Computed values

Calculations on a sheet of Mo₂SeTe₃ [C2/m, no. 12] (1L nanosheet) with r²SCAN+rVV10 yield a mean nearest-neighbour (NN) spacing of 2.629 angstrom, a distance between the outermost atomic planes of 3.674 angstrom, an a of 3.482 angstrom and a b-axis lattice constant of 6.026 angstrom.
With SOGGA, we obtain for AlRu₂Sc₃ [P4/mmm, no. 123] (remark: doubtful: it includes the strain energy of another functional's geometry) an E_form of -0.52 eV/atom.
Calculations on Sb-site Si (Si_{Sb}) (next to 2 Al and 2 In) in Al₃GaInSb₅ [P1, no. 1] (substituted fraction x = 1/15) with r²SCAN yield an a of 4.384 angstrom, a b-axis lattice constant of 6.211 angstrom, a lattice constant c of 11.60 angstrom, a mean dopant-site bond length (CN = 4) of 2.514 angstrom and a change in average atomic volume of -1.698 %.
With PBEsol, we obtain for Cr₃V₂W [Cmmm, no. 65] a Θ_D (elastic) of 468.0 K.
Calculations on a sheet of ZrSn2S6 [P-31m] (2 layers) with r²SCAN+D3(BJ) yield a harmonic mean of the directional hole effective masses of 2.133 m0.
With PBEsol, we obtain for a (100) slab of Ga₂In₃PSb₄ [Imm2, no. 44] (slab thickness = 8.8 Å) a surface energy per unit area of 0.43 J/m2.
Calculations on Sb substituting for Te in Cd5S2Se2Te [Cm] (1 in 4) with r²SCAN+rVV10 yield a calculated width of the largest electronic gap close to E_F of 0.320 eV and a calculated energy gap between occupied and unoccupied states of 0.000 eV.
With HSE06, we obtain for AgTiZr [P4/nmm, no. 129] a D(E) averaged from about 0.4 eV below to about 0.4 eV above E_F of 0.553 states/eV per atom, a Hill-averaged shear modulus G_H of 47.81 GPa, a polycrystalline Young's modulus (Hill) of 125.8 GPa, an elastic constant C11 of 148.8 GPa, an elastic constant C12 of 109.6 GPa and an elastic constant C13 of 79.96 GPa.
Calculations on Bi₂PTi₆ [P-62m, no. 189] with PBEsol (remark: without LO-TO splitting) yield an ω_max(Γ) of 444 1/cm.
Calculations on the neutral Te vacancy (V_{Te}) (site 3 of 9) in InSb₅Te₉ [P3m1, no. 156] (45-atom supercell) with B3LYP yield a calculated width of the largest electronic gap close to E_F of 0.822 eV and a calculated energy gap between occupied and unoccupied states of 0.822 eV.
With HSE06, we obtain for a (010) slab of C₂HfSi [Pmc2₁, no. 26] (slab thickness = 12.4 Å) an EA of 3.01 eV.
Calculations on the (0001) surface of Rh3Al4 [R-3m] (13.4 Å film) with HSE12+SOC yield a D(E) averaged from about 0.2 eV below to about 0.2 eV above E_F of 0.372 states/eV per atom.
Calculations on Sc-site Ti (Ti_{Sc}) in CSc₂ [P-3m1, no. 164] (substituted fraction x = 1/18) with HISS yield a D(E) averaged from about 0.4 eV below to about 0.4 eV above E_F of 0.547 states/eV per atom.
Calculations on a neutral Se vacancy (next to 1 Ga and 3 Rh) in a sheet of RhGaSe3 (20-atom cell) with TASK (remark: doubtful) yield an EA of 4.32 eV.
With HSE06, we obtain for a neutral Zn-on-Cd antisite (site 1 of 2) in Mg3Cd2Zn3O8 [P3m1] (64-atom cell, from the pure elements) a formation energy of -1.28 eV.
Calculations on the neutral Hf vacancy (V_{Hf}) in Hf₂IrO₈W [Cmmm, no. 65] (24-atom supercell) with TPSSh yield a calculated energy gap between occupied and unoccupied states of 0.615 eV, a net spin magnetic moment per cell of 2 Bohr magnetons and a maximum atom-resolved spin moment of 1.050 Bohr magnetons.
With r²SCAN, we obtain for Ag-site Co (Co_{Ag}) in chalcopyrite AgGaSe₂ [I-42d, no. 122] (substituted fraction x = 1/8) an a of 5.959 angstrom, a lattice constant c of 11.06 angstrom, a mean dopant-site bond length (CN = 4) of 2.443 angstrom and a change in average atomic volume of -1.341 %.
Calculations on a sheet of Br₇Nb₃S [P3m1, no. 156] (2-layer stack) with HSE06+D3(BJ) yield a calculated E_g of 0.76 eV.
With r²SCAN+D3(BJ), we obtain for Br substituting for Se (site 6 of 6) in WMo3Se6Te2 [Cm] (1 in 12) an a of 27.43 angstrom, a b-axis lattice constant of 3.357 angstrom, a lattice constant c of 5.819 angstrom, a mean dopant-site bond length (CN = 3) of 2.628 angstrom and a change in average atomic volume of 0.212 %.
Calculations on the neutral Ag vacancy (V_{Ag}) (site 2 of 3) in Ag₃Cu [P4/nmm, no. 129] (32-atom supercell) with SOGGA yield a D(E) averaged from about 0.4 eV below to about 0.4 eV above E_F of 0.295 states/eV per atom.
Calculations on CoGaU [P-62m, no. 189] with r²SCAN (remark: doubtful) yield a D(E) averaged from about 0.4 eV below to about 0.4 eV above E_F of 0.923 states/eV per atom, a spin polarisation in the vicinity of the Fermi level of 36.73 % and a maximum atom-resolved spin moment of 1.810 Bohr magnetons.
Calculations on Cd₉Hg₆Se₁₃Te₂ [Cm, no. 8] (far configuration) with PBEsol yield a pairwise interaction energy ΔE_int (positive = repulsive) of -0.126 eV.
Calculations on Cs2HgF6 [Fm-3m] with PBEsol yield an E_form of -1.82 eV/atom.
With rVV10, we obtain for a sheet of Al2Se5 [C2/m] (4 layers) an effective mass of electrons of 0.24 m0.